Simulation summary

CsK3Sc2In2O8 (C2/m) | HSE06 | calculated band gap 4.17 eV
CrSCl (P3m1), sheet, 2 layers | HSE06 | calculated band gap 2.42 eV
GaPOS3 (P1) | PBEsol | formation energy -0.83 eV/atom
MnCuGa (P-6m2), (11-20) facet, 10.2 Å thin film | AM05 | density of states within about 0.2 eV of the Fermi level 0.664 states/eV per atom | spin polarisation near the Fermi level -41.12 % | largest spin moment on one atom 3.391 μB
C40 vanadium digermanide (P6422) | PET-OMat-S (machine-learned potential) | formation energy -0.16 eV/atom
NbGeAs (P4/nmm), (100) facet, 7.1 Å thin film | LDA (remark: doubtful: it includes the strain energy of another functional's geometry) | surface energy 1.86 J/m2
KCaAs (P4/nmm) | PBEsol | bulk modulus 24 GPa
IrSnSe (P21/c) | mTASK | calculated smallest direct gap 1.137 eV